tricalcium aluminate (I4/mmm, #139), Al self-interstitial (Al_i); r2SCAN with HSE06 band edges (remark: further charges may be stable); unpaired-spin count for q = +3 0.00; unpaired-spin count for q = +2 1; unpaired-spin count for q = +1 0.00
ordered ZnSe0.5S0.5 (R3m, #160), Se self-interstitial (Se_i); r2SCAN with HSE06 band edges; unpaired-spin count for q = +1 1; unpaired-spin count for q = 0 0.00
zinc(II) sulfide (P63mc, #186), neutral Zn vacancy defect (Vac_Zn), 2b site (1/3, 2/3, 0.06), Zn-rich conditions; r²SCAN; unrelaxed E_form 4.80 eV
(21-30)-oriented wurtzite indium(III) phosphide surface, InP-terminated, with InP beneath, from the bulk band edges; HSE; CBM depth below vacuum 4.0 eV [observed: InP (zincblende, F-43m): electron affinity = 4.35 eV (300 K)]
ordered ZnTe0.5Se0.5 (R3m, #160), Te vacancy defect (Vac_Te); HSE; ε(2+/0) − E_v 0.67 eV; E_c − ε(2+/0) 0.88 eV
t-zirconium oxide, interstitial Mo atom (Mo_i); r2SCAN with HSE06 band edges (remark: further charges may be stable); ZPL (e⁻ capture at q = +3) 3.06 eV; E_rel (e⁻ capture at q = +3) 0.75 eV; mean phonon energy E_ph for capture of an electron by the +3 charge state 61 meV; lower bound to the Huang-Rhys S factor for electron capture at a centre in charge state +3 12.3; classical barrier for nonradiative electron capture in the +3 charge state 1.76 eV; luminescence peak if a centre of charge +3 captures an electron radiatively 2.30 eV
HfZrO4 (Pc), Si on Hf's site next to a vacancy of Hf, an ordered alloy; HSE (remark: Si_Hf–v_Hf(+1) can rearrange into a lower defect; the host may rearrange around Si_Hf–v_Hf(+1); a lower state of Si_Hf–v_Hf(+1) may be missing; v_Hf(0) can rearrange into a lower defect; the host may rearrange around v_Hf(0); v_Hf can rearrange into a lower defect); pair binding energy (Si_Hf^• + Vac_Hf^× -> (Si_Hf-Vac_Hf)^•, > 0 is attractive) 1.03 eV
W2MoSe6 (P-6m2), interstitial H; r2SCAN+rVV10 with HSE06 band edges; ε(+/0) − E_v 1.16 eV; E_c − ε(+/0) 0.37 eV; ε(0/-) − E_v 1.48 eV; E_c − ε(0/-) 0.05 eV